* NaAsSeS [#6]: r2SCAN+rVV10 density 3.70 g/cm^3, energy relative to competing phases 9 meV per atom, cohesive energy of the solid 3.18 eV atom⁻¹
* BeTe [#160]: r2SCAN density 5.01 g/cm^3, cohesive energy of the solid 3.50 eV atom⁻¹; vs lab value: BeTe (F-43m): cohesive energy = 661 kJ/mol (heats of formation); BeTe (zincblende, F-43m): density = 5.09 g/cm³ (calculated (X-ray) density)
* Tl3GeTe3 [R-3]: optB88-vdW density 6.55 g/cm^3, energy relative to competing phases 114 meV per atom; vs lab value: Tl3GeTe3 (P-1): density = 7.61 g/cm³ (experimental density, not X-ray)
* Mn5Ni [Amm2]: r2SCAN density 6.88 g/cm^3, energy relative to competing phases 25 meV per atom, cohesive energy of the solid 3.54 eV atom⁻¹, N(EF) 0.46 per eV per atom
* SiTe2 [#122]: r2SCAN+rVV10 density 4.73 g/cm^3, energy relative to competing phases 3 meV per atom, cohesive energy of the solid 3.35 eV atom⁻¹; vs lab value: SiTe2 (CdI2 type, P-3m1): density = 4.39 g/cm³ (pycnometry)
* Hf6Se2S [#164], spin polarisation off: r2SCAN density 11.44 g/cm^3, cohesive energy of the solid 6.13 eV atom⁻¹, N(EF) 0.267 per eV per atom
* mullite-type Ga4Bi2O9: r2SCAN density 7.14 g/cm^3, energy relative to competing phases -21 meV per atom, cohesive energy of the solid 4.61 eV atom⁻¹
* BeNbZr2B5 [#156]: r2SCAN density 6.10 g/cm^3, energy relative to competing phases 42 meV per atom, cohesive energy of the solid 6.74 eV atom⁻¹, N(EF) 0.09 per eV per atom
* Ti2La2SiO9 [#12]: r2SCAN density 5.19 g/cm^3, energy relative to competing phases -6 meV per atom, cohesive energy of the solid 6.90 eV atom⁻¹
* SrLaTiN3 [P4/nmm]: r2SCAN density 5.49 g/cm^3, energy relative to competing phases 28 meV per atom, cohesive energy of the solid 5.70 eV atom⁻¹
* PaB12 [#194]: r2SCAN density 5.69 g/cm^3, energy relative to competing phases 100 meV per atom, cohesive energy of the solid 6.41 eV atom⁻¹, N(EF) 0.20 per eV per atom
* V2TiSi [#40]: r2SCAN density 5.35 g/cm^3, energy relative to competing phases 80 meV per atom, cohesive energy of the solid 5.13 eV atom⁻¹, N(EF) 0.97 per eV per atom
* ScCuSe2 [#12]: r2SCAN density 5.26 g/cm^3, cohesive energy of the solid 4.50 eV atom⁻¹; vs lab value: ScCuSe2 (trigonal, P-3): density = 5.39 g/cm³ (X-ray)
* AlFeBP3O12 [#147]: r2SCAN+U density 3.13 g/cm^3, energy relative to competing phases 6 meV per atom
* TiNiCu2O4 [#57]: r2SCAN+U density 5.52 g/cm^3, energy relative to competing phases 5 meV per atom; vs lab value: TiNiCu2O4 (CuFeO2 type, R-3m): density = 5.48 g/cm³ (X-ray density)
* Bi2PbBa4 [#122]: r2SCAN density 6.33 g/cm^3, energy relative to competing phases 82 meV per atom, cohesive energy of the solid 3.20 eV atom⁻¹, N(EF) 0.22 per eV per atom
* AuAlO2 [R-3m]: r2SCAN+rVV10 density 9.63 g/cm^3, energy relative to competing phases 19 meV per atom, cohesive energy of the solid 5.44 eV atom⁻¹
* AgTlGeTe3 [#63], spin polarisation off: r2SCAN density 7.62 g/cm^3, cohesive energy of the solid 2.69 eV atom⁻¹, N(EF) 0.384 per eV per atom
* Ni3CoSi8 [#221]: r2SCAN density 4.98 g/cm^3, energy relative to competing phases -18 meV per atom, cohesive energy of the solid 5.07 eV atom⁻¹, N(EF) 0.14 per eV per atom
* WZnN2 [#160]: r2SCAN density 10.89 g/cm^3, energy relative to competing phases 16 meV per atom, cohesive energy of the solid 5.18 eV atom⁻¹, N(EF) 0.02 per eV per atom
* Sr3Ag8TiNb3O13 [C2]: r2SCAN+rVV10 density 6.82 g/cm^3, energy relative to competing phases 48 meV per atom, cohesive energy of the solid 5.59 eV atom⁻¹, N(EF) 0.09 per eV per atom
* SnBiTe [#44]: r2SCAN density 7.45 g/cm^3, energy relative to competing phases 59 meV per atom, cohesive energy of the solid 2.72 eV atom⁻¹, N(EF) 0.02 per eV per atom
* Pd7Se2 [#14]: r2SCAN density 10.54 g/cm^3, energy relative to competing phases 17 meV per atom, cohesive energy of the solid 3.92 eV atom⁻¹, N(EF) 0.47 per eV per atom
* Al5Sb3Te3 [Pmm2]: r2SCAN+rVV10 density 4.36 g/cm^3, energy relative to competing phases 7 meV per atom, cohesive energy of the solid 3.51 eV atom⁻¹